Within r²SCAN with a full core hole, the O atom (of those within 4 Å) whose 1s level changes most at an O vacancy (charge +2) in low-density a-InGaZnO<sub>4</sub> model with ρ = 5.53 g·cm⁻³ (remark: such values missed their lab check; a learned potential made the glass; some sites include a lasting rearrangement of the glass) is found to have an O K-edge XAS center-of-mass shift vs. the same atom with no defect (avg. of 16 sites) of -0.09 eV, a lowest value over 16 sites of the oxygen K-edge X-ray absorption centroid shift, referenced to the same atom without the defect of -0.41 eV, a defect-induced shift of the O K-edge XAS centroid for the same atom (highest of 16 sites) of 0.56 eV and a site-to-site variation in the centroid shift of the oxygen K-edge absorption spectrum (1σ, 16 sites) of 0.22 eV.
A hydroxyl's O at interstitial H (charge +1) in amorphous In-Zn-O with In:Zn = 1:1 was studied in r²SCAN with half a core hole (remark: such values missed their lab check; a learned potential made the glass; some sites aren't minima in HSE06; most sites include a lasting rearrangement of the glass), where its average shift in the center of gravity of the O K-edge absorption relative to the same atom without the defect (3 sites with 1 In and 2 Zn nearest neighbors) equals 1.51 eV and its shift of the centroid of the O K-edge absorption (relative to the same atom without the defect, mean over the 3 sites where it's bonded to 3 Zn) equals 1.35 eV.
Within LAK with a full core hole on r²SCAN geometries, the O atom (of those within 4 Å) whose 1s level changes most at an O vacancy (charge 0) in amorphous indium gallium zinc oxide with an atomic ratio of In:Ga:Zn = 1:1:2 (remark: such values missed their lab check; a learned potential made the glass; some sites may ionize in a larger cell; some sites aren't minima in HSE06; some sites include a lasting rearrangement of the glass) is found to have an O K-edge XAS center-of-mass shift vs. the same atom with no defect (avg. of 16 sites) of -0.01 eV, a lowest value over 16 sites of the oxygen K-edge X-ray absorption centroid shift, referenced to the same atom without the defect of -0.37 eV, a defect-induced shift of the O K-edge XAS centroid for the same atom (highest of 16 sites) of 0.65 eV and a site-to-site variation in the centroid shift of the oxygen K-edge absorption spectrum (1σ, 16 sites) of 0.23 eV.